Ba7Nb4MoO20 (space group P3m1); r2SCAN; average volume per atom 15.5 Å³ per atom
GeSb4Se7(0001) surface (space group P-3m1, No. 164); r²SCAN+rVV10; surface energy per unit area 0.16 J/m^2
ZrTi2N (space group Cmmm), (041) surface; r2SCAN; surface energy per unit area 2.26 J/m^2
AgGaCr4S8 (space group F-43m); r2SCAN; net magnetization 0.00 μ_B/atom